First-principles data

| Formula | Symmetry | System | Method | Remark | Result |
|---|---|---|---|---|---|
| HfZr2NbN4 | P4/mmm | point defect Bi_Zr, substitution level 1/8 | PBEsol | - | density of states N(E) averaged over approximately EF ± 0.4 eV 0.343 states/eV per atom |
| 2H-NbS2 | - | point defect Ce_Nb, doped with 5.56% cerium | rVV10 | doubtful: a reported test of magnetic order or of stability may not show what is said of it | density of states N(E) averaged over approximately EF ± 0.4 eV 0.701 states/eV per atom |
| Ca4Ir | Pm-3m | Co substituting for Ir, 1 in 8 | vdW-DF2 | - | density of states N(E) averaged over approximately EF ± 0.4 eV 0.726 states/eV per atom |
| Ba4Fe3PbO12 | Im-3m | - | r2SCAN | - | density of states N(E) averaged over approximately EF ± 0.4 eV 0.107 states/eV per atom; largest on-site spin moment 3.341 μ_B |
| Y3Pt2AgIn3 | P31m | point defect V_In⁰, 27-atom host supercell | r²SCAN+SOC | - | density of states N(E) averaged over approximately EF ± 0.4 eV 0.497 states/eV per atom |
| Si5C3 | P3m1 | point defect C_Si⁰ (site 5 of 5), 32-atom host supercell | r2SCAN | - | density of states N(E) averaged over approximately EF ± 0.4 eV 0.127 states/eV per atom |
| Ca2Cu4Zn3Al | P-4m2 | point defect Pb_Al, substitution level 1/4 | vdW-DF-cx | - | density of states N(E) averaged over approximately EF ± 0.4 eV 0.451 states/eV per atom |
| Y8BTe4S3 | R-3m | - | LDA | - | density of states N(E) averaged over approximately EF ± 0.4 eV 0.336 states/eV per atom |
| Rh2Cu2Zn3 | R-3m | - | r2SCAN | - | density of states N(E) averaged over approximately EF ± 0.4 eV 0.466 states/eV per atom |
| Zr3TiN | R-3m | point defect Fe_Ti, substitution level 1/7 | PBEsol | - | density of states N(E) averaged over approximately EF ± 0.4 eV 0.901 states/eV per atom; DOS spin polarization near EF -2.36 %; total spin magnetic moment of the cell 2.248 μ_B; largest on-site spin moment 2.586 μ_B |
| hcp Fe | P6_3/mmc | point defect Ni_Fe, substitution level 1/36 | r²SCAN+rVV10 | - | density of states N(E) averaged over approximately EF ± 0.4 eV 0.932 states/eV per atom; DOS spin polarization near EF -71.89 %; total spin magnetic moment of the cell 96.06 μ_B; largest on-site spin moment 2.867 μ_B |
| Zr4SiC2 | Cmcm | - | LDA | - | density of states N(E) averaged over approximately EF ± 0.4 eV 0.507 states/eV per atom |
| LaCoGa6 | P4/mmm | point defect In_Ga (next to 2 Co and 3 Ga), substitution level 1/24 | LDA | - | density of states N(E) averaged over approximately EF ± 0.4 eV 0.425 states/eV per atom |
| WSiC2 | R3m | - | r2SCAN | - | density of states N(E) averaged over approximately EF ± 0.4 eV 0.391 states/eV per atom |
| SrMg7Al5 | Cm | point defect He_i⁰, 26-atom host supercell | OFR2 | - | density of states N(E) averaged over approximately EF ± 0.4 eV 0.385 states/eV per atom |
| Ta8Co15IrAl8 | F-43m | - | HSE06 | - | density of states N(E) averaged over approximately EF ± 0.4 eV 0.158 states/eV per atom; DOS spin polarization near EF 76.61 %; largest on-site spin moment 1.452 μ_B |
| CaAg2Cu9 | C2/m | - | BEEF-vdW | - | density of states N(E) averaged over approximately EF ± 0.4 eV 0.322 states/eV per atom |
| TaW5Mo2 | Pbam | - | r²SCAN+SOC | - | density of states N(E) averaged over approximately EF ± 0.4 eV 0.398 states/eV per atom |
| La2Cu4AlSn3 | C222 | - | r²SCAN+SOC | - | density of states N(E) averaged over approximately EF ± 0.4 eV 0.374 states/eV per atom |
| HfWRuC | P-6m2 | neutral Ru vacancy (next to 6 Hf and 6 Ru), 32-atom cell | MGGAC | - | density of states N(E) averaged over approximately EF ± 0.4 eV 0.536 states/eV per atom |
| Mg2VO4 | Fd-3m | point defect Br_O, substitution level 1/16 | r2SCAN | - | density of states N(E) averaged over approximately EF ± 0.4 eV 0.187 states/eV per atom; DOS spin polarization near EF 99.97 %; total spin magnetic moment of the cell 5 μ_B; largest on-site spin moment 1.428 μ_B |
| Hf2TiSnTe6S2 | P2/m | - | rev-vdW-DF2 | - | density of states N(E) averaged over approximately EF ± 0.4 eV 0.417 states/eV per atom; mixing energy relative to Hf2TiSnS8 and Hf2TiSnTe8 in the P2/m structure 5.639 meV atom⁻¹ |
| Pt2Ge | P31m | - | HSEsol | - | density of states N(E) averaged over approximately EF ± 0.4 eV 0.151 states/eV per atom |
| SnS | Amm2 | point defect Al_Sn (4-fold site), doped with 16.7% aluminum | TM | doubtful: the cells may differ in a second way, such as a distortion that only some of them made, so their differences needn't come from the stated change | density of states N(E) averaged over approximately EF ± 0.4 eV 0.216 states/eV per atom |
| Cu2SnTe3 | Cm | S substituting for Te (next to 3 Cu and 1 Sn), 1 in 15 | LDA | - | density of states N(E) averaged over approximately EF ± 0.4 eV 0.226 states/eV per atom |
| Ta2Si | I4/mcm | point defect Ti_Si, substitution level 1/8 | MS-B86bl | - | density of states N(E) averaged over approximately EF ± 0.4 eV 0.718 states/eV per atom |
| Gd6FeBi2 | P-62m | point defect Cd_Bi, substitution level 1/6 | PBEsol | doubtful | density of states N(E) averaged over approximately EF ± 0.4 eV 2.242 states/eV per atom; DOS spin polarization near EF -47.91 %; total spin magnetic moment of the cell 132.4 μ_B; largest on-site spin moment 7.340 μ_B |
| Ni3CuAl6 | P3m1 | - | rev-vdW-DF2 | - | density of states N(E) averaged over approximately EF ± 0.4 eV 0.230 states/eV per atom |
| Ti3Ta3C4Si2 | P-3m1 | point defect N_i⁰, 48-atom host supercell | HSE06 | - | density of states N(E) averaged over approximately EF ± 0.4 eV 0.263 states/eV per atom |
| Ta2Pt9Ag | P4/mmm | - | HSE06 | - | density of states N(E) averaged over approximately EF ± 0.4 eV 0.316 states/eV per atom |
| MgNb3O8 | Cm | point defect Cl_O (site 2 of 8), doped with 4.17% chlorine | HSE06 | doubtful: the cells may differ in a second way, such as a distortion that only some of them made, so their differences needn't come from the stated change | density of states N(E) averaged over approximately EF ± 0.4 eV 0.077 states/eV per atom |
| ordered Zr0.25Ti0.75Fe | P4/mmm | - | HSEsol | doubtful | density of states N(E) averaged over approximately EF ± 0.4 eV 0.161 states/eV per atom |